At the r2SCAN+U level, Sr3FeTc2O9 in P-3m1 shows a minimum Tc–O interatomic distance of 1.94 Å, a minimum Fe–O interatomic distance of 1.99 Å and a minimum Sr–O interatomic distance of 2.75 Å.